Computed values

Compound	Symmetry	Case	Theory	Density of states within about 0.2 eV of the Fermi energy [states/eV per atom]	Strain-induced change in total energy [meV per atom]	Average in-plane stress (σ_xx + σ_yy)/2 (tensile > 0) [GPa]
cobalt aluminum germanide (Co3Al2Ge2)	Immm, orthorhombic	ε_biax = +0.5% in the (100) plane	PBEsol	0.465	0.513	1.429